First-principles data

reaction Ti(N(CH3)2)2Cl* → Ti(N(CH3)2)2* + Cl* on N/Ti-terminated TiN(100) / harmonic transition-state theory on optB88-vdW//rev-vdW-DF2 (remark: the same calculation in rev-vdW-DF2 missed its lab check on barriers) / log10 of the forward rate constant in s⁻¹ (200 °C) 2.6 / log10 of the forward rate constant in s⁻¹ (300 °C) 4.5 / log10 of the forward rate constant in s⁻¹ (400 °C) 5.7 / log10 of the backward rate constant in s⁻¹ (300 °C, per site at unit coverages) 9.7
reaction MoCp2(NH)* + H* → MoCp(NH)* + CpH* on Mo/N-terminated β-Mo2N(001) / harmonic transition-state theory on rev-vdW-DF2 (remark: this method missed its lab check on barriers; the program warned about an electronic state; a lower path, on which other bonds change too, may exist) / log10 of the forward rate constant in s⁻¹ (200 °C, per site at unit coverages) -1.0 / log10 of the forward rate constant in s⁻¹ (300 °C, per site at unit coverages) 1.7 / log10 of the forward rate constant in s⁻¹ (400 °C, per site at unit coverages) 3.5
*CH3CHCH → *CH3CCH + *H over Ru(10-11) / harmonic transition-state theory on optB88-vdW//rev-vdW-DF2 (remark: the same calculation in rev-vdW-DF2 missed its lab check on barriers) / log10 of the forward rate constant in s⁻¹ (200 °C) 11.7 / log10 of the forward rate constant in s⁻¹ (300 °C) 11.9 / log10 of the forward rate constant in s⁻¹ (400 °C) 12.1 / log10 of the backward rate constant in s⁻¹ (300 °C, per site at unit coverages) 5.9
*CHC → *C2 + *H over Pt(111) / harmonic transition-state theory on rev-vdW-DF2 (remark: this method missed its lab check on barriers) / log10 of the forward rate constant in s⁻¹ (200 °C) -1.7 / log10 of the forward rate constant in s⁻¹ (300 °C) 1.0 / log10 of the forward rate constant in s⁻¹ (400 °C) 2.8 / log10 of the backward rate constant in s⁻¹ (300 °C, per site at unit coverages) 7.0
*HCOOH → *CHOH + *O over W(110) / harmonic transition-state theory on RPBE//rev-vdW-DF2 / log10 of the forward rate constant in s⁻¹ (200 °C) 9.7 / log10 of the forward rate constant in s⁻¹ (300 °C) 10.3 / log10 of the forward rate constant in s⁻¹ (400 °C) 10.8 / log10 of the backward rate constant in s⁻¹ (300 °C, per site at unit coverages) -1.7 / log10 of the reaction probability per collision from the gas (300 °C) -1.1
elementary step CH3CHCH2* + * → CH3CHCH* + H* on θ-CuAl2(001) with Al termination / harmonic transition-state theory on rev-vdW-DF2 (remark: this method missed its lab check on barriers) / log10 of the forward rate constant in s⁻¹ (200 °C) -0.1 / log10 of the forward rate constant in s⁻¹ (300 °C) 2.2 / log10 of the forward rate constant in s⁻¹ (400 °C) 3.9 / log10 of the backward rate constant in s⁻¹ (300 °C, per site at unit coverages) 1.8 / log10 of the reaction probability per collision from the gas (300 °C) -6.0
*CH2COH → *CHCOH + *H over Ni(111) / harmonic transition-state theory on r2SCAN+rVV10//rev-vdW-DF2 (remark: the same calculation in rev-vdW-DF2 missed its lab check on barriers; the saddle is mainly another motion than the bond's breaking) / log10 of the forward rate constant in s⁻¹ (200 °C) 10.7 / log10 of the forward rate constant in s⁻¹ (300 °C) 11.0 / log10 of the forward rate constant in s⁻¹ (400 °C) 11.3 / log10 of the backward rate constant in s⁻¹ (300 °C, per site at unit coverages) 5.0
dissociation of adsorbed NH into adsorbed H and N on NH-covered Mo(110) (precoverage 7.1 nm⁻²), surface cell area 1.12 nm² / harmonic transition-state theory on RPBE//rev-vdW-DF2 (remark: the layer rearranges into a higher form than its reference, and a lower one may exist; the layer has a lower arrangement that the search missed; the search may have missed a lower arrangement of the layer) / log10 of the forward rate constant in s⁻¹ (200 °C) 1.8 / log10 of the forward rate constant in s⁻¹ (300 °C) 3.8 / log10 of the forward rate constant in s⁻¹ (400 °C) 5.3
cyclo[CCHCHCHCHCH]_ads → cyclo[CCCHCHCHCH]_ads + H_ads at the rhodium (211) surface / harmonic transition-state theory on optB88-vdW//rev-vdW-DF2 (remark: the same calculation in rev-vdW-DF2 missed its lab check on barriers) / log10 of the forward rate constant in s⁻¹ (200 °C) 5.8 / log10 of the forward rate constant in s⁻¹ (300 °C) 7.1 / log10 of the forward rate constant in s⁻¹ (400 °C) 8.0 / log10 of the backward rate constant in s⁻¹ (300 °C, per site at unit coverages) 7.3
reaction Ru(CH3C(CH)C(CH2)CH3)* → Ru* + CH3C(CH)C(CH2)CH3* on Ru/Si-terminated CsCl-type RuSi(110) / harmonic transition-state theory on optB88-vdW//rev-vdW-DF2 (remark: the same calculation in rev-vdW-DF2 missed its lab check on barriers; a much lower path may exist; an earlier saddle may be higher; only an estimate, as no saddle converged) / log10 of the forward rate constant in s⁻¹ (200 °C) -4.5 / log10 of the forward rate constant in s⁻¹ (300 °C) -1.6 / log10 of the forward rate constant in s⁻¹ (400 °C) 0.5 / log10 of the backward rate constant in s⁻¹ (300 °C, per site at unit coverages) 7.6
the reaction CH2CH(CH2)O* → CH2CHCH2* + O* on Ir(211) / harmonic transition-state theory on rev-vdW-DF2 (remark: this method missed its lab check on barriers) / log10 of the forward rate constant in s⁻¹ (200 °C) 6.2 / log10 of the forward rate constant in s⁻¹ (300 °C) 7.5 / log10 of the forward rate constant in s⁻¹ (400 °C) 8.4 / log10 of the backward rate constant in s⁻¹ (300 °C, per site at unit coverages) -6.7
CH3NH2* → CH2NH2* + H* on the N-terminated ε-TaN(10-11) surface / harmonic transition-state theory on rev-vdW-DF2 (remark: this method missed its lab check on barriers) / log10 of the forward rate constant in s⁻¹ (200 °C) 4.1 / log10 of the forward rate constant in s⁻¹ (300 °C) 5.5 / log10 of the forward rate constant in s⁻¹ (400 °C) 6.6 / log10 of the backward rate constant in s⁻¹ (300 °C, per site at unit coverages) -0.7 / log10 of the reaction probability per collision from the gas (300 °C) 0.0
SiH2F_ads → SiH2_ads + F_ads on silicon-terminated tetragonal MoSi2(112) / harmonic transition-state theory on rev-vdW-DF2 (remark: this method missed its lab check on barriers) / log10 of the forward rate constant in s⁻¹ (200 °C) 4.8 / log10 of the forward rate constant in s⁻¹ (300 °C) 6.1 / log10 of the forward rate constant in s⁻¹ (400 °C) 6.9 / log10 of the backward rate constant in s⁻¹ (300 °C, per site at unit coverages) 2.5
the reaction Si2Cl6* → 2 SiCl3* on Ni-terminated δ-Ni2Si(100) (axes b < a < c) / harmonic transition-state theory on r2SCAN+rVV10//rev-vdW-DF2 (remark: the same calculation in rev-vdW-DF2 missed its lab check on barriers; only an estimate, as no saddle converged) / log10 of the forward rate constant in s⁻¹ (200 °C) 8.5 / log10 of the forward rate constant in s⁻¹ (300 °C) 9.3 / log10 of the forward rate constant in s⁻¹ (400 °C) 9.8 / log10 of the backward rate constant in s⁻¹ (300 °C, per site at unit coverages) -10.2 / log10 of the reaction probability per collision from the gas (300 °C) 0.0
the reaction COOH* → CO2* + H* on Si-terminated PtSi(011) (axes b < a < c) / harmonic transition-state theory on r2SCAN+rVV10//rev-vdW-DF2 (remark: the same calculation in rev-vdW-DF2 missed its lab check on barriers) / log10 of the forward rate constant in s⁻¹ (200 °C) 5.8 / log10 of the forward rate constant in s⁻¹ (300 °C) 6.8 / log10 of the forward rate constant in s⁻¹ (400 °C) 7.5 / log10 of the backward rate constant in s⁻¹ (300 °C, per site at unit coverages) 0.3
elementary step Al(C2H5)3F* + * → Al(C2H5)3* + F* on Al3Ta(110) with Al termination / harmonic transition-state theory on RPBE//rev-vdW-DF2 (remark: only an estimate, as no saddle converged) / log10 of the forward rate constant in s⁻¹ (200 °C) 4.1 / log10 of the forward rate constant in s⁻¹ (300 °C) 5.7 / log10 of the forward rate constant in s⁻¹ (400 °C) 6.8 / log10 of the backward rate constant in s⁻¹ (300 °C, per site at unit coverages) 10.8
the reaction MoF4* → MoF3* + F* on Si-terminated Mo5Si3(110) / harmonic transition-state theory on rev-vdW-DF2 (remark: this method missed its lab check on barriers; the saddle is mainly another motion than the bond's breaking; further bonds break past the saddle) / log10 of the forward rate constant in s⁻¹ (200 °C) 10.4 / log10 of the forward rate constant in s⁻¹ (300 °C) 10.7 / log10 of the forward rate constant in s⁻¹ (400 °C) 11.0 / log10 of the backward rate constant in s⁻¹ (300 °C, per site at unit coverages) 3.9
bond scission in adsorbed SiFI yielding SiF* + I* on the Si/Ti-terminated (131) plane of the C54 polymorph of TiSi2 (Miller indices for a < b < c) / harmonic transition-state theory on optB88-vdW//rev-vdW-DF2 (remark: the same calculation in rev-vdW-DF2 missed its lab check on barriers; no saddle was found on the path) / log10 of the forward rate constant in s⁻¹ (200 °C) 12.3 / log10 of the forward rate constant in s⁻¹ (300 °C) 12.5 / log10 of the forward rate constant in s⁻¹ (400 °C) 12.7 / log10 of the backward rate constant in s⁻¹ (300 °C, per site at unit coverages) 9.6
reaction Al(CH3CH(CH2)CH3)(EtCp)* → Al(EtCp)* + CH3CH(CH2)CH3* on Al/Co-terminated CoAl(110) / harmonic transition-state theory on r2SCAN+rVV10//rev-vdW-DF2 (remark: the same calculation in rev-vdW-DF2 missed its lab check on barriers; the program warned about an electronic state; the slab's lower magnetic state isn't used) / log10 of the forward rate constant in s⁻¹ (200 °C) 3.1 / log10 of the forward rate constant in s⁻¹ (300 °C) 4.6 / log10 of the forward rate constant in s⁻¹ (400 °C) 5.7
CuI(ad) + H(ad) → Cu(ad) + HI(ad) on Cu(111) / harmonic transition-state theory on RPBE//rev-vdW-DF2 (remark: probably too high; no saddle, and the path may rise further) / log10 of the forward rate constant in s⁻¹ (200 °C, per site at unit coverages) -1.2 / log10 of the forward rate constant in s⁻¹ (300 °C, per site at unit coverages) 1.6 / log10 of the forward rate constant in s⁻¹ (400 °C, per site at unit coverages) 3.7
the reaction cyclo[CH(SiH3)CHCHCHCH]* → (Cp)* + SiH3* on Si-terminated TaSi2(10-12) / harmonic transition-state theory on r2SCAN+rVV10//rev-vdW-DF2 (remark: the same calculation in rev-vdW-DF2 missed its lab check on barriers; an adsorbed state has a lower form, perhaps behind a barrier) / log10 of the forward rate constant in s⁻¹ (200 °C) 10.1 / log10 of the forward rate constant in s⁻¹ (300 °C) 10.6 / log10 of the forward rate constant in s⁻¹ (400 °C) 11.0
the reaction SiN(C(CH3)(NCH3))(CH3)* → Me-amd* + Si* on Ni/Si-terminated NiSi(111), Me-amd: N,N'-dimethylacetamidinate / harmonic transition-state theory on optB88-vdW//rev-vdW-DF2 (remark: the same calculation in rev-vdW-DF2 missed its lab check on barriers; the surface itself rearranges) / log10 of the forward rate constant in s⁻¹ (200 °C) 5.1 / log10 of the forward rate constant in s⁻¹ (300 °C) 6.4 / log10 of the forward rate constant in s⁻¹ (400 °C) 7.3 / log10 of the backward rate constant in s⁻¹ (300 °C, per site at unit coverages) 3.8
the reaction Al(CH3CH(CH2)CH3)I* → AlI* + CH3CH(CH2)CH3* on Al/Sc-terminated Al3Sc(111) / harmonic transition-state theory on RPBE//rev-vdW-DF2 / log10 of the forward rate constant in s⁻¹ (200 °C) -0.3 / log10 of the forward rate constant in s⁻¹ (300 °C) 2.0 / log10 of the forward rate constant in s⁻¹ (400 °C) 3.6 / log10 of the backward rate constant in s⁻¹ (300 °C, per site at unit coverages) 5.7
cyclo[C(CH2CH3)(SiI2)CHCHCHCH]* → EtCp* + SiI2* on Si-terminated CoSi2(111) / harmonic transition-state theory on RPBE//rev-vdW-DF2 / log10 of the forward rate constant in s⁻¹ (200 °C) 6.8 / log10 of the forward rate constant in s⁻¹ (300 °C) 7.9 / log10 of the forward rate constant in s⁻¹ (400 °C) 8.6 / log10 of the backward rate constant in s⁻¹ (300 °C, per site at unit coverages) 2.4
SiClCH2CHCH2* → CH2CHCH2* + SiCl* on Co/Si-terminated CoSi(100) / harmonic transition-state theory on optB88-vdW//rev-vdW-DF2 (remark: the same calculation in rev-vdW-DF2 missed its lab check on barriers) / log10 of the forward rate constant in s⁻¹ (200 °C) 2.8 / log10 of the forward rate constant in s⁻¹ (300 °C) 4.6 / log10 of the forward rate constant in s⁻¹ (400 °C) 5.8 / log10 of the backward rate constant in s⁻¹ (300 °C, per site at unit coverages) 6.3
SiH3SiHSiH3* → SiH3SiH* + SiH3* reaction on silicon-terminated IrSi(011) (axes b < a < c) / harmonic transition-state theory on rev-vdW-DF2 (remark: this method missed its lab check on barriers; an adsorbate has partly split) / log10 of the forward rate constant in s⁻¹ (200 °C) 7.6 / log10 of the forward rate constant in s⁻¹ (300 °C) 8.4 / log10 of the forward rate constant in s⁻¹ (400 °C) 9.0
elementary step CH2CH* → C2H2* + H* on the Al-terminated (110) surface of γ-TiAl / harmonic transition-state theory on RPBE//rev-vdW-DF2 / log10 of the forward rate constant in s⁻¹ (200 °C) 8.5 / log10 of the forward rate constant in s⁻¹ (300 °C) 9.3 / log10 of the forward rate constant in s⁻¹ (400 °C) 9.8 / log10 of the backward rate constant in s⁻¹ (300 °C, per site at unit coverages) 4.9
Rh(PF3)2 + AlH3Cl → RhH(PF3)2 + AlH2Cl reaction with all species adsorbed on Al/Rh-terminated RhAl(110) / harmonic transition-state theory on rev-vdW-DF2 (remark: this method missed its lab check on barriers; only an estimate, as no saddle converged) / log10 of the forward rate constant in s⁻¹ (200 °C, per site at unit coverages) -5.8 / log10 of the forward rate constant in s⁻¹ (300 °C, per site at unit coverages) -2.6 / log10 of the forward rate constant in s⁻¹ (400 °C, per site at unit coverages) -0.3 / log10 of the backward rate constant in s⁻¹ (300 °C, per site at unit coverages) -5.4
ligand detachment step [Al(N(CH3)2)(Me-amd)]_ad → [Al(N(CH3)2)]_ad + [Me-amd]_ad on the Al/Ir-terminated IrAl(110) slab, Me-amd: N,N'-dimethylacetamidinate / harmonic transition-state theory on rev-vdW-DF2 (remark: this method missed its lab check on barriers; DFT didn't follow the whole path) / log10 of the forward rate constant in s⁻¹ (200 °C) 2.2 / log10 of the forward rate constant in s⁻¹ (300 °C) 3.9 / log10 of the forward rate constant in s⁻¹ (400 °C) 5.1 / log10 of the backward rate constant in s⁻¹ (300 °C, per site at unit coverages) 8.2
elementary step MoOCl2* + * → MoCl2* + O* on Mo3Si(110) with Si termination / harmonic transition-state theory on optB88-vdW//rev-vdW-DF2 (remark: the same calculation in rev-vdW-DF2 missed its lab check on barriers) / log10 of the forward rate constant in s⁻¹ (200 °C) 8.6 / log10 of the forward rate constant in s⁻¹ (300 °C) 9.3 / log10 of the forward rate constant in s⁻¹ (400 °C) 9.8 / log10 of the backward rate constant in s⁻¹ (300 °C, per site at unit coverages) 9.8
reaction Co(EtCp)2* → Co(cyclo[C(CHCH3)CHCHCHCH])(EtCp)* + H* on Co(0001) / harmonic transition-state theory on rev-vdW-DF2 (remark: this method missed its lab check on barriers) / log10 of the forward rate constant in s⁻¹ (200 °C) 7.4 / log10 of the forward rate constant in s⁻¹ (300 °C) 8.5 / log10 of the forward rate constant in s⁻¹ (400 °C) 9.2 / log10 of the backward rate constant in s⁻¹ (300 °C, per site at unit coverages) 0.7 / log10 of the reaction probability per collision from the gas (300 °C) 0.0
reaction Sc(Me-amd)* → Sc(CH3NC(CH3)NCH2)* + H* on Sc/Si-terminated ScSi(010) (axes c < a < b), Me-amd: N,N'-dimethylacetamidinate / harmonic transition-state theory on rev-vdW-DF2 (remark: this method missed its lab check on barriers; the program warned about an electronic state; the barrier may be too low, as DFT didn't follow the whole path) / log10 of the forward rate constant in s⁻¹ (200 °C) 3.6 / log10 of the forward rate constant in s⁻¹ (300 °C) 5.2 / log10 of the forward rate constant in s⁻¹ (400 °C) 6.3